DFT results

Q: What does r2SCAN give for Sn4Ru4Sr3 (I-43m)?
A: The mean net atomic charge of Sr from Bader analysis is 1.36 e, the mean net atomic charge of Ru from Bader analysis is -0.69 e and the mean net atomic charge of Sn from Bader analysis is -0.33 e.